rhombohedral Ge2Si3C2 (R3m, #160) by r²SCAN → density of states within about 0.4 eV of the Fermi level 0.121 states/eV per atom
Zn9Se8 (Fm-3m) by PBEsol → energy of formation -0.40 eV per atom
monoclinic C6Cl2N4S2 (P2_1/c, #14), P = 6 GPa by rVV10 → theoretical smallest direct gap 0.909 eV
cubic Ba2CoZnSe6 (Fm-3m, #225) by PBEsol → net moment 0.15 μB per atom
trigonal ScInPbCl6 (P312, #149), +0.5% uniaxial deformation along [0001] by r²SCAN → theoretical smallest direct gap 3.235 eV
hexagonal hafnium(IV) sulfide (P6_3/mmc, #194) by HSE06+BSE → binding energy of the lowest direct exciton 0.335 eV
monoclinic Ga3Al2N3P2 (Cm, #8) by optB88-vdW → theoretical smallest direct gap 0.373 eV
tetragonal CrMn2AuN (P4/mmm, #123) by PBEsol+SOC → net moment 1.49 μB per atom